Simulation summary

MgRuSn4 (I4/mcm) by DFT (r2SCAN) → electrical resistivity at 300 K 33.0 μΩ cm
CaScPt2 (P4/mmm, tetragonal) by PBEsol + SOC → electrical resistivity at 300 K 9.3 μΩ cm
UPd2Si2 (I4/mmm) by DFT (PBEsol) → electrical resistivity at 300 K 65.0 μΩ cm
Fe2CoAl (Immm, orthorhombic) by DFT (PBEsol) → electrical resistivity at 300 K 11.0 μΩ cm
ScMnSi (P-62m, hexagonal) by DFT (PBEsol) → electrical resistivity at 300 K 140.0 μΩ cm
Mn4CoAl5 (P4/mmm, tetragonal) by DFT (PBEsol) → electrical resistivity at 300 K 19.0 μΩ cm
Cu3Au-type ScPt3 by DFT (r2SCAN) → electrical resistivity at 300 K 16.0 μΩ cm
Mn2Ga2Si (P-3m1) by DFT (PBEsol) → electrical resistivity at 300 K 37.0 μΩ cm
PtAuAl4 (P4/mmm, tetragonal) by PBEsol + SOC → electrical resistivity at 300 K 7.9 μΩ cm
HfTi7N8 (Fm-3m) by DFT (r2SCAN) → electrical resistivity at 300 K 22.0 μΩ cm
CaRu2SiP (I4mm, tetragonal) by DFT (r2SCAN) → electrical resistivity at 300 K 27.0 μΩ cm
Nb4Ni2N (Fd-3m, cubic) by DFT (r2SCAN) → electrical resistivity at 300 K 96.0 μΩ cm
CeRh3 (Pm-3m, cubic) by PBEsol + SOC → electrical resistivity at 300 K 12.0 μΩ cm
Ti4NbC4 (I4/m) by DFT (r2SCAN) → electrical resistivity at 300 K 32.0 μΩ cm
Ca2SnGe2 (P4/mbm, tetragonal) by DFT (r2SCAN) → electrical resistivity at 300 K 39.0 μΩ cm
NiSb3 (Im-3) by DFT (r2SCAN) → electrical resistivity at 300 K 33.0 μΩ cm